LAK on r2SCAN geometries gives an O atom (bonded to 3 In and 1 Ga; 2.47 Å from the defect) at an O vacancy (charge 0; the missing O was bonded to 4 In; nearest metals In at 1.8 Å, In at 2.0 Å, In at 2.4 Å, In at 2.7 Å and In at 3.6 Å) in amorphous mixed oxide of indium, gallium and zinc in the atomic proportions 4:1:1 (remark: such values missed their lab check; a learned potential made the glass; it may ionize in a larger cell) a ¹⁷O NMR quadrupolar coupling parameter C_Q of -1.83 MHz. LAK on r2SCAN geometries predicts that an O atom (bonded to 1 In and 2 Zn; 3.75 Å from the defect) at an O vacancy (charge +2; the missing O was bonded to 4 Zn; nearest metals Zn at 2.0 Å, Zn at 2.1 Å, Zn at 2.3 Å, Zn at 2.5 Å and Zn at 3.3 Å) in a-InZnO (In:Zn = 1:5) (remark: such values missed their lab check; a learned potential made the glass; includes a lasting rearrangement of the glass) has a ¹⁷O NMR quadrupolar coupling parameter C_Q of 3.94 MHz. LAK on r2SCAN geometries predicts that an O atom (bonded to 2 In and 2 Zn; 3.29 Å from the defect) at an O vacancy (charge 0; the missing O was bonded to 3 Zn; nearest metals Zn at 1.5 Å, Zn at 1.7 Å, Zn at 1.7 Å, Zn at 2.9 Å and Zn at 3.2 Å) in amorphous In-Zn oxide (In:Zn = 1:2) (remark: such values missed their lab check; a learned potential made the glass) has a ¹⁷O NMR quadrupolar coupling parameter C_Q of -2.05 MHz. r2SCAN gives an O atom (bonded to 3 Ga at 1.80 to 1.98 Å) in a-InGaO (In:Ga = 1:2) (undefected host, quenched structure no. 4) (remark: such values missed their lab check; a learned potential made the glass) a ¹⁷O NMR quadrupolar coupling parameter C_Q of 4.63 MHz and an asymmetry parameter of the nuclear quadrupole interaction of 0.89. HSE06 on r2SCAN geometries predicts that an O atom (bonded to 1 In and 3 Zn; 3.95 Å from the defect) at interstitial H (charge +1; as a hydroxyl; nearest metals Zn at 2.3 Å, Ga at 2.6 Å, Ga at 2.7 Å, In at 2.9 Å and Zn at 2.9 Å) in amorphous In-Ga-Zn oxide (In:Ga:Zn = 1:1:4) (remark: such values missed their lab check; a learned potential made the glass) has a ¹⁷O NMR quadrupolar coupling parameter C_Q of 2.79 MHz. HSE06 on r2SCAN geometries gives an O atom (bonded to 1 In and 2 Ga at 1.83 to 2.16 Å) in amorphous mixed oxide of indium, gallium and zinc in the atomic proportions 2:3:1 (undefected host, quenched structure no. 7) (remark: such values missed their lab check; a learned potential made the glass) a ¹⁷O NMR quadrupolar coupling parameter C_Q of 5.85 MHz. LAK on r2SCAN geometries predicts that an O atom (bonded to 3 Ga; 2.83 Å from the defect) at an O vacancy (charge 0; the missing O was bonded to 3 Ga and 1 Zn; nearest metals Ga at 1.6 Å, Ga at 1.8 Å, Ga at 2.1 Å, Zn at 2.7 Å and Ga at 3.5 Å) in a-GaZnO (Ga:Zn = 5:1) (remark: such values missed their lab check; a learned potential made the glass) has a ¹⁷O NMR quadrupolar coupling parameter C_Q of 5.06 MHz. LAK on r2SCAN geometries gives an O atom (bonded to 1 Ga and 2 Zn; to 1 In, 1 Ga and 1 Zn without the defect; 2.12 Å from the defect) at an O vacancy (charge +2; the missing O was bonded to 1 In and 2 Zn; nearest metals Zn at 2.0 Å, In at 2.2 Å, Zn at 2.4 Å, Ga at 2.7 Å and Ga at 2.7 Å) in non-crystalline InGaZnO₄ (remark: such values missed their lab check; a learned potential made the glass) a ¹⁷O NMR quadrupolar coupling parameter C_Q of 5.14 MHz.